Computed values

| Compound | Symmetry | Case | Functional | Remark | Isotropic ⁹¹Zr hyperfine coupling a [MHz] |
|---|---|---|---|---|---|
| baddeleyite (ZrO2) | - | hafnium–nitrogen complex (HfZr–NO), charge +2, spin 1/2, on the O site with 3 Zr at a mean 2.09 Å, about C1 symmetry, nucleus: Zr with 7 O at 2.03 to 2.29 Å, 3.12 Å from the atom with the most spin | hybrid DFT (HSE06) | the isotropic part is numerically unsure by about 3 MHz; the isotropic part lacks core polarization | -17.7 |
| ordered Hf0.5Zr0.5O2 | Pc | aluminum–hydrogen complex (Al_Hf–H_i), polar orthorhombic phase, Hf and Zr in alternate (001) planes, charge -1, spin 1/2, about C1 symmetry, nucleus: Zr with 7 O at 2.04 to 2.31 Å, 3.55 Å from the atom with the most spin | r2SCAN on HSE06 geometries | hardly checked against measurements for such a metal; this charge is never the stable one; much of the isotropic part may be the PAW potential's error; the isotropic part is numerically unsure by about 3 MHz; the orbital term is left out, and may be large; the isotropic part lacks core polarization; in a test radical the isotropic part was over 25% off the all-electron value | -5.57 |